Computed values

Crystal  Theory  Remark  Result
gas-phase silylation TaCp(CO)4 + SiH4 → Ta(SiH3)(CO)4 + CpH  ωB97M-V on a saddle from the learned potential OrbMol-v2  not checked against measurements; DFT didn't confirm this saddle  relative electronic energy ΔE of the singlet TS (separated reactants as zero) 352.2 kJ/mol
vapor-phase conversion of RhF6 and Ga(CH3)3 into Rh(CH3)F5 and Ga(CH3)2F by exchange of ligands  ωB97M-V on a saddle from the learned potential OrbMol-v2  not checked against measurements; DFT didn't confirm this saddle  transition-state electronic energy relative to the separated reactants (quartet path, step 2 of 2) -273.0 kJ/mol
gas-phase oxidative addition MoHCp(CO)2 + N2H4 → MoH(NH2)2Cp(CO)2  ωB97M-V on a saddle from the learned potential OrbMol-v2  not checked against measurements; DFT didn't confirm this saddle  relative electronic energy ΔE of the singlet TS (separated reactants as zero) 107.9 kJ/mol